Crystal; System; Method; Remark; Smallest bond length d(Hf–O) [angstrom]; Longest Hf–O bond [angstrom]; Bond length between surface Hf and adsorbate P [angstrom]
bare monoclinic HfO2(001); "surface Hf atom (bonded to 5 O, and to P of the adsorbate; 0.9 Å below the adsorbate-free surface's top heavy atom) beside intact adsorbed PH3, coverage 0.95 per nm²"; r2SCAN+rVV10; the surface is metastable, as it has a lower form; 1.98; 2.29; 2.83